Computed values

r2SCAN molecular dynamics run on pristine Al(110) after an uptake of 1.1 O atoms nm⁻², recoil ejection of Al from the surface, kick along the outward normal to Al, 6 Al-Al and 1 Al-O bonds to the surface, 0.43 Å below the highest atom, 0.90 nm² cell at 0 K (remark: not checked against measurements) finished: estimated outward kinetic energy of the ejected Al atom after a recoil of 5.551 eV = 0.33 eV, estimated outward kinetic energy of the ejected Al atom after a recoil of 6.8 eV = 1.86 eV